Calculated properties

[r2SCAN] Mg6S2Te3Se in P1: mean electron effective mass = 0.22 electron masses